Computed values

- Pt(110) (Fm-3m) on a ZnS(110) (F-43m) substrate: r2SCAN+rVV10 shortest distance across 2.28 Å, interface dipole 0.90 eV
- CuS2(110) (Pa-3) on a SnO2(100) (P42/mnm) substrate: r2SCAN+rVV10 shortest distance across 2.05 Å, interface dipole -0.88 eV
- NbGa3(101) (I4/mmm) on a BaSe(100) (Fm-3m) substrate: r2SCAN+rVV10 shortest distance across 2.47 Å, interface dipole 1.45 eV
- Pt2Si(101) (I4/mmm) on an As2Te3(001) (C2/m) substrate: r2SCAN+rVV10 shortest distance across 2.42 Å, interface dipole 0.78 eV
- I41md NbP(101) on Ibam SiSe2(010): r2SCAN+rVV10 shortest distance across 2.59 Å, interface dipole -0.19 eV
- Hf2S(10-12) (P63/mmc) on a ScTaO4(11-1) (P2/c) substrate: r2SCAN+rVV10 shortest distance across 2.08 Å, interface dipole 0.34 eV
- Bi(01-12) (R-3m) on a FeP2(010) (Pnnm) substrate: r2SCAN+rVV10 shortest distance across 2.72 Å, interface dipole -1.19 eV
- Rh(111) (Fm-3m) on a Lu2SiO5(11-1) (C2/c) substrate: r2SCAN+rVV10 shortest distance across 2.05 Å, interface dipole 1.72 eV
- Fddd TiGe2(111) on P4mm BaTiO3(210): r2SCAN+rVV10 shortest distance across 1.85 Å, interface dipole 1.20 eV
- Re(0001) (P63/mmc) on a ZrO2(110) (Pca21) substrate: r2SCAN+rVV10 shortest distance across 2.09 Å, interface dipole 1.71 eV
- P63/mmc Ti(0001) on R-3c IrF3(0001): r2SCAN+rVV10 shortest distance across 1.85 Å, interface dipole -1.56 eV
- ScRh3(110) (Pm-3m) on a Sr3P4(010) (Fdd2) substrate: r2SCAN+rVV10 shortest distance across 2.19 Å, interface dipole 1.65 eV
- Ta2Te3(20-1) (C2/m) on a BeTe(110) (F-43m) substrate: r2SCAN+rVV10 shortest distance across 3.70 Å, interface dipole 0.09 eV
- Pt3Te4(0001) (R-3m) on a Ba3SiO5(112) (I4/mcm) substrate: r2SCAN+rVV10 shortest distance across 3.38 Å, interface dipole 2.06 eV
- TbZn(110) (Pm-3m) on a Bi4Ge3O12(110) (I-43d) substrate: r2SCAN+rVV10 shortest distance across 2.11 Å, interface dipole -0.42 eV
- Cu(110) (Fm-3m) on a LiAlGe(110) (F-43m) substrate: r2SCAN+rVV10 shortest distance across 2.44 Å, interface dipole 0.79 eV